Simulation summary

HSE06 with spin–orbit coupling gives ZnSe/MgS on GaAs(110) a ΔE_c (MgS relative to ZnSe) of 0.597 eV, a ΔE_v (ZnSe relative to MgS) of 1.62 eV, a calculated energy gap of ZnSe of 2.32 eV and a calculated energy gap of MgS of 4.53 eV.

r²SCAN gives a (310)-oriented surface of BaPdO3 in Pm-3m a surface formation energy of 0.93 J/m².

r2SCAN+rVV10 gives La2Si2O7(011)/rhombohedral BaTiO3(11-20) a work of interfacial separation of 1.12 J/m², a shortest film–substrate distance of 2.12 Å and an interfacial dipole of -0.726 eV.

HSE predicts that ordered In0.5Ga0.5N in I-42d has a smallest HSE06 direct gap between the first and second conduction bands near the band edge (up to 5 eV) of 2.44 eV.